Calculated properties

| compound | case | functional | remark | initial-state part of the Si 2p shift (relative to the same atom without the defect) [eV] | final-state (screening) part of the Si 2p shift (relative to the same atom without the defect) [eV] |
|---|---|---|---|---|---|
| SiO$_2$/Si(001) under 1.5% biaxial tension | Si atom (bonded to 4 Si at 2.36 to 2.63 Å; 2.1 Å from the defect's centre; 3.4 Å into the Si from the interface) at a Si vacancy (charge -1; spin moment 1 μB; 2.1 Å into the Si from the interface) in a stack | PBEsol ΔSCF on HSE06 geometries | atoms' shifts narrowly missed their lab check; one small model of the interface; atoms move off their sites; the frozen core made Si's shifts 12% too large in test molecules | -0.69 | -0.09 |